Simulation summary

Crystal	System	Method	Remark	Initial-state Mo 3d binding-energy shift caused by the defect (one atom 2.0 Å from the defect's centre) [eV]	Initial-state Hf 4f binding-energy shift caused by the defect (one atom 2.0 Å from the defect's centre) [eV]	Initial-state Hf 4f binding-energy shift caused by the defect (one atom 2.1 Å from the defect's centre) [eV]	Initial-state O 1s binding-energy shift caused by the defect (one atom 2.2 Å from the defect's centre) [eV]	Initial-state O 1s binding-energy shift caused by the defect (one atom 2.5 Å from the defect's centre) [eV]	Initial-state Mo 3d binding-energy shift caused by the defect (one atom 2.8 Å from the defect's centre) [eV]
Mo(110)/m-HfO2(010)/Mo(110) stack with 5.6 extra O atoms per nm²	O vacancy (1.9 Å into the monoclinic HfO2(010) from the electrode's outer plane; nearest its centre are Mo at 2.0 Å, Hf at 2.0 Å and Hf at 2.1 Å) in a stack	PBEsol on r²SCAN geometries	atoms' shifts narrowly missed their lab check; one small model of the interface	-0.31	0.27	0.02	0.33	0.09	-0.02